First-principles data

Task: estimate the r²SCAN result for KFeTi2O6 (space group P4/mmm).
Answer: average volume per atom 11.2 Å³ per atom

Q: What does r²SCAN give for Lu3CrPbO8 (space group Cmcm)?
A: The net magnetic moment μ is 0.08 μB/atom.

Q: What does PBEsol give for Hg3SSe2 (space group I-4m2)?
A: The elastic tensor component C44 is 21.97 GPa, the Hill-averaged Poisson ratio is 0.376, the aggregate compressional wave velocity VP is 3.055 km/s, the transverse sound velocity vt of the polycrystalline aggregate is 1.361 km/s and the Debye temperature from elastic wave velocities is 150.8 K.

Task: estimate the HSE06 result for Te3MoO12 (space group P4/m).
Answer: calculated smallest direct gap 2.371 eV

Task: estimate the PBEsol result for PbBiFeTiO6 (space group Imm2) (+2% biaxial strain in the (001) plane).
Answer: me* 1.43 m₀

Task: estimate the SevenNet-l3i5 (machine-learned potential) result for Sc6AlN7 (space group C2/m).
Answer: VRH shear modulus G 136.8 GPa, aggregate Young's modulus Y (VRH) 335.4 GPa, Hill-averaged Poisson ratio 0.226, aggregate compressional wave velocity VP 9.582 km/s, transverse sound velocity vt of the polycrystalline aggregate 5.704 km/s and Debye temperature from elastic wave velocities 841.9 K

Task: estimate the r2SCAN+D3(BJ) result for Ge3S2Se4 (space group P-3m1).
Answer: density of states within about 0.2 eV of the Fermi energy 0.130 states/eV per atom

Task: estimate the PBE result for CoHf2 (space group Fm-3m).
Answer: density of states within about 0.2 eV of the Fermi energy 0.878 states/eV per atom, ⟨vF⟩ 3.405 10⁵ m/s, VRH shear modulus G 24.07 GPa, aggregate Young's modulus Y (VRH) 67.86 GPa, elastic tensor component C11 230.5 GPa and elastic tensor component C12 72.35 GPa

Task: estimate the PBEsol result for LiMgIn2 (space group F-43m) (at 6 GPa).
Answer: density of states within about 0.2 eV of the Fermi energy 0.461 states/eV per atom and ⟨vF⟩ 8.920 10⁵ m/s

Q: What does SevenNet-0 (machine-learned potential) give for Si3Sb4 (space group P63)?
A: The heat of formation is 0.35 eV atom⁻¹.

Q: What does PBEsol give for ordered In0.5Sc0.5N (space group Cm)?
A: The lowest zone-center optical phonon frequency (negative if imaginary) is 84.91 cm-1, the average ε∞ is 6.817 and the long-wavelength index of refraction (isotropic average) is 2.611.

Q: What does r²SCAN give for Hf3Si3N8 (space group Imm2) (at 4 GPa)?
A: The calculated electronic band gap is 1.93 eV.